When ScGe2Cl6F (space group P-6m2) is calculated with the Bethe-Salpeter equation (on r²SCAN's bands), the S_1 exciton binding energy (BSE) is 0.343 eV and the E(S_1) − E(T_1) is 0.200 meV.